DFT results

crystal & system & functional & result \\
\hline
Zn-Mo codoped zincblende GaN with 37.5% and 12.5% of the cations replaced, respectively & stress-free, Ga$_{24}$Zn$_{18}$Mo$_{6}$N$_{48}$ SQS supercell, one configuration & r²SCAN+rVV10 & mean Bader charge of Ga 1.65 e; mean Bader charge of Zn 1.11 e; mean Bader charge of Mo 2.21 e; mean Bader charge of N -1.52 e \\
Be/Si co-doped rocksalt GaN with 16.7% Be and 16.7% Si on the cation sites & stress-free, Ga$_{32}$Be$_{8}$Si$_{8}$N$_{48}$ SQS supercell, one configuration & r²SCAN+rVV10 & mean Bader charge of Ga 1.76 e; mean Bader charge of Si 3.13 e; mean Bader charge of Be 1.73 e; mean Bader charge of N -1.98 e \\
layered hexagonal GaN co-doped with 16.7 cat% Zn and 16.7 cat% Si, held flat & +2% biaxial strain relative to the wurtzite phase's (0001) plane, one Ga$_{32}$Zn$_{8}$Si$_{8}$N$_{48}$ SQS cell & r²SCAN+rVV10 & mean Bader charge of Ga 1.70 e; mean Bader charge of Zn 1.14 e; mean Bader charge of Si 3.13 e; mean Bader charge of N -1.84 e \\